Sr3Y2O6 (space group I4/mmm) was studied in r²SCAN shifted to the HSE06 gap, where its onset of direct absorption at 1 per μm equals 5.19 eV, its theoretical onset above band gap equals 1.11 eV, its onset of direct absorption at 10 per μm equals 5.65 eV, its direct absorption at 589 nm equals 0.00 per μm and its efficiency of an ideal solar cell 0.5 μm thick by direct absorption equals 0.0 %.
triclinic K4CoMo4O15 (space group P-1) was studied in r²SCAN+U shifted to the HSE06 gap, where its onset of direct absorption at 1 per μm equals 4.24 eV, its theoretical onset above band gap equals 0.04 eV, its onset of direct absorption at 10 per μm equals 5.10 eV, its direct absorption at 589 nm equals 0.00 per μm and its efficiency of an ideal solar cell 0.5 μm thick by direct absorption equals 0.0 %.
Within r²SCAN shifted to the HSE06 gap, Na2MgHfO4 (space group P2/m) is found to have an onset of direct absorption at 1 per μm of 5.89 eV, a theoretical onset above band gap of 0.20 eV, an onset of direct absorption at 10 per μm of 6.83 eV, a direct absorption at 589 nm of 0.00 per μm and an efficiency of an ideal solar cell 0.5 μm thick by direct absorption of 0.0 %.
Within r²SCAN+rVV10 shifted to the HSE06 gap, Cs3Sc3NpS8 (space group R-3m) is found to have an onset of direct absorption at 1 per μm of 3.31 eV, a theoretical onset above band gap of 0.50 eV, an onset of direct absorption at 10 per μm of 4.04 eV, a direct absorption at 589 nm of 0.00 per μm and an efficiency of an ideal solar cell 0.5 μm thick by direct absorption of 2.2 %.
Within r²SCAN+rVV10 shifted to the HSE06 gap, CsLiCl2 (space group C2/c) is found to have an onset of direct absorption at 1 per μm of 6.74 eV, a theoretical onset above band gap of 0.07 eV, an onset of direct absorption at 10 per μm of 7.42 eV, a direct absorption at 589 nm of 0.00 per μm and an efficiency of an ideal solar cell 0.5 μm thick by direct absorption of 0.0 %.
MgNb2O6 (space group P42/mnm) was studied in r²SCAN shifted to the HSE06 gap, where its onset of direct absorption at 1 per μm equals 4.15 eV, its theoretical onset above band gap equals 0.57 eV, its onset of direct absorption at 10 per μm equals 4.20 eV, its direct absorption at 589 nm equals 0.00 per μm and its efficiency of an ideal solar cell 0.5 μm thick by direct absorption equals 0.0 %.
Within r²SCAN+rVV10 shifted to the HSE06 gap, rhombohedral Cs4PrAc3S8 (space group R-3m) (remark: 4f levels left out) is found to have an onset of direct absorption at 1 per μm of 3.50 eV, a theoretical onset above band gap of 0.09 eV, an onset of direct absorption at 10 per μm of 3.78 eV, a direct absorption at 589 nm of 0.00 per μm and an efficiency of an ideal solar cell 0.5 μm thick by direct absorption of 1.3 %.
Within r²SCAN shifted to the HSE06 gap+SOC, monoclinic LaAtCl2 (space group P21/m) is found to have an onset of direct absorption at 1 per μm of 2.97 eV, a theoretical onset above band gap of 0.09 eV, an onset of direct absorption at 10 per μm of 3.68 eV, a direct absorption at 589 nm of 0.00 per μm and an efficiency of an ideal solar cell 0.5 μm thick by direct absorption of 5.0 %.
Within r²SCAN shifted to the HSE06 gap+SOC, triclinic TlZnBr3 (space group P1) is found to have an onset of direct absorption at 1 per μm of 4.10 eV, a theoretical onset above band gap of 0.13 eV, an onset of direct absorption at 10 per μm of 4.42 eV, a direct absorption at 589 nm of 0.00 per μm and an efficiency of an ideal solar cell 0.5 μm thick by direct absorption of 0.0 %.
Within r²SCAN shifted to the HSE06 gap+SOC, Cs3U2O6(PO4) (space group C2/c) is found to have an onset of direct absorption at 1 per μm of 4.05 eV, a theoretical onset above band gap of 0.25 eV, an onset of direct absorption at 10 per μm of 5.03 eV, a direct absorption at 589 nm of 0.00 per μm and an efficiency of an ideal solar cell 0.5 μm thick by direct absorption of 0.1 %.
rhombohedral BiAlF6 (space group R-3) was studied in r²SCAN shifted to the HSE06 gap, where its onset of direct absorption at 1 per μm equals 7.08 eV, its theoretical onset above band gap equals 0.01 eV, its onset of direct absorption at 10 per μm equals 7.37 eV, its direct absorption at 589 nm equals 0.00 per μm and its efficiency of an ideal solar cell 0.5 μm thick by direct absorption equals 0.0 %.
triclinic C16H18N4O2 (space group P-1) was studied in r²SCAN+rVV10 shifted to the HSE06 gap, where its onset of direct absorption at 1 per μm equals 4.81 eV, its theoretical onset above band gap equals 0.16 eV, its onset of direct absorption at 10 per μm equals 5.09 eV, its direct absorption at 589 nm equals 0.00 per μm and its efficiency of an ideal solar cell 0.5 μm thick by direct absorption equals 0.0 %.